Calculated properties

| Crystal | Case | Functional | Mean Bader charge of Be [e] | Mean Bader charge of Hf [e] | Mean Bader charge of O [e] |
|---|---|---|---|---|---|
| polar orthorhombic (Pca21) HfO2 with Be on 3.12% of the cation sites and compensating vacancies on 1.56% of the O sites | clamped to the polar phase's (001) plane at -2% biaxial strain, in its own lowest orientation, one quasi-random Hf31BeO63 cell | r2SCAN+rVV10 | 1.76 | 2.73 | -1.37 |